Computed values

BrCl2Mn (space group C2/m, #12) was studied in r²SCAN+SOC, where its orbital moments (spins along [−0.94 0 1], Mn) equals 0.008 μB and its orbital moments (spins along [0.94 0 1], Mn) equals 0.013 μB.
Within r2SCAN, Ca2GePt3 (space group R-3m, #166) is found to have a field gradient Vzz (Ge) of 0.51 ×10²¹ V/m², a quadrupole coupling size (Ge) of 2.40 MHz and a highest NQR line (Ge) of 0.400 MHz.
Within r2SCAN, IrMg2Ni3Si4 (space group P-4m2, #115) is found to have a quadrupole coupling size (Ir) of 166 MHz and a highest NQR line (Ir) of 83.2 MHz.
Ir2PdZn4 (space group I4/mmm, #139) was studied in r2SCAN, where its field gradient Vzz (Ir) equals -18.9 ×10²¹ V/m², its field gradient's asymmetry (Ir) equals 0.50, its quadrupole coupling size (Ir) equals 372 MHz and its highest NQR line (Ir) equals 194 MHz.
Within r2SCAN, Y8CuGa2 (space group C2/m) is found to have a quadrupole coupling size (Ga) of 12.4 MHz and a highest NQR line (Ga) of 6.46 MHz.
Within HSE06, RbS8Tl2U3 (space group R3m, #160) is found to have a computed band gap of 1.4 eV.
Interstitial Ge in Ti3GeO8 (space group C222) was studied in r²SCAN with HSE06 band edges (remark: further charges may be stable), where its transition level below conduction band (+4/+3) equals 0.48 eV and its transition level below conduction band (+3/+2) equals 0.31 eV.
Within r2SCAN, Ba2IrGa3 (space group P63/mmc) is found to have a quadrupole coupling size (Ir) of 299 MHz and a highest NQR line (Ir) of 150 MHz.
A sulfur-on-oxygen substitution in witherite (BaCO3) (4c position, (x, y, z) = (0.09, 0.25, 0.6), growth chemical potentials minimizing the defect's E_form) was studied in r²SCAN with HSE06 band edges (remark: further charges may be stable), where its formation energy with Fermi level in mid gap equals 0.85 eV.
Within r²SCAN+rVV10, GaSbSe5Sr2 (space group Cmc2_1, #36) is found to have a rms displacement at 298 K (Sr, a) of 0.094 Å, a rms displacement at 298 K (Sr, b) of 0.128 Å, a rms displacement at 298 K (Sr, c) of 0.122 Å, a rms displacement at 298 K (Ga, a) of 0.097 Å, a rms displacement at 298 K (Ga, b) of 0.106 Å and a rms displacement at 298 K (Ga, c) of 0.110 Å.
Within r²SCAN+SOC, CdGa4As4Se (space group R3m) (remark: The undoped crystal's own electrons and holes change the coefficient by 10 μV/K or more up to 10¹⁸ per cm³ at 900 K, and the second set's often at heavier doping and lower temperature too. Those values hang on the gap, and on giving electrons and holes the same relaxation time. r2SCAN usually makes a gap too narrow. HSE06 gives these bands a gap of 1.04 eV) is found to have a undoped carriers of each sign (300 K) of 5.5e+12 per cm³.
CsS3V (space group P-1, #2) was studied in HSE06, where its computed band gap equals 1.6 eV.
CoMgNiZr (space group F-43m, #216) was studied in r²SCAN+SOC, where its magnetic anisotropy constant equals -0.17 MJ/m³ and its magnetic anisotropy energy equals -0.064 meV per magnetic atom.
Within r²SCAN+rVV10, a-Se82Ga11Sb7 is found to have a mean coordination of 2.420.
Within r²SCAN+rVV10, AuRbScTe3 (space group P2_1/m, #11) is found to have a field gradient Vzz (Au) of -12.2 ×10²¹ V/m² and a field gradient's asymmetry (Au) of 0.13.
Electrons in B2Nb3Ru5 (space group P4/mbm, #127) was studied in r²SCAN+SOC (remark: The undoped crystal's own electrons and holes change the coefficient by 10 μV/K or more up to 10²¹ per cm³ at 300 K, up to 10²¹ at 600 K and up to 10²¹ at 900 K, and the second set's often at heavier doping and lower temperature too. Those values, of which some even have their sign reversed, hang on the overlap, and on giving electrons and holes the same relaxation time. r2SCAN can close a real gap), where its Seebeck coefficient at 300 K (doping 1e+21 per cm³) equals 4 μV/K.